Simulation summary

When the point defect Cu_i in 3C-silicon carbide (charge state +1) is calculated with r2SCAN, the Cu–C distance to the 4 nearest C neighbors is 1.97 Å, the longitudinal force constant Φ_L(Cu–C) for the 4 C atoms nearest to Cu is 9.7 eV/Å², the Cu–Si distance to the 6 nearest Si neighbors is 2.30 Å and the longitudinal force constant Φ_L(Cu–Si) for the 6 Si atoms nearest to Cu is 5.7 eV/Å².